1. B2CTe, isolated sheet: rev-vdW-DF2 lattice parameter a 3.070 Å, average distance from each atom to its closest neighbor 1.794 Å, z_max − z_min of the atomic positions 3.068 Å